Crystal, Symmetry, System, Theory, Remark, Formation energy [eV]
Cu2SnBr6, -, "Cu_Sn^{×} in a sheet, 36-atom cell, chemical potentials of the pure elements", LDA, doubtful: it includes the strain energy of another functional's geometry, 2.34
In5Al3P7As, R3m, "As_P^{×} (site 2 of 7), 64-atom cell, chemical potentials of the pure elements", r2SCAN, -, 0.16
V2PdCu, P4/mmm, "neutral Pd-on-V antisite, 32-atom cell, from the pure elements", MACE-MPA-0 (machine-learned potential), -, -0.15
LiO, P42/mnm, "V_Li^{×}, Li-rich environment, 32 atoms per supercell", r2SCAN+D3(BJ), -, 4.21
stillwellite-type SrBPO5, -, "V_O^{×} (next to 1 B and 1 P), 24-atom cell, chemical potentials of the pure elements", TPSS, doubtful: it includes the strain energy of another functional's geometry, 4.73
MgHg3Te4, Pmn21, "Te_Hg^{×} (site 2 of 2), 32-atom cell, chemical potentials of the pure elements", optB88-vdW, doubtful: it includes the strain energy of another functional's geometry, 1.59
TaMoSe3Te, Pmm2, "neutral Te vacancy, 24-atom cell, from the pure elements", rVV10, "doubtful: the cells may differ in a second way, such as a distortion that only some of them made, so their differences needn't come from the stated change", 2.06
InGa6P4As3, Cm, "V_P^{×} (site 2 of 4), 42-atom cell, chemical potentials of the pure elements", r2SCAN, -, 3.84